Simulation summary

Q: What does r2SCAN give for Ca$_3$Pd$_2$Zn$_4$ (C2/m, #12)?
A: The elastic stiffness constant C$_{46}$ is -1.1 GPa.

Task: estimate the r2SCAN result for ordered Ta$_{0.5}$Nb$_{0.5}$Mo (F$\bar{4}$3m, #216).
Answer: density of states at the Fermi level 0.64 per eV per atom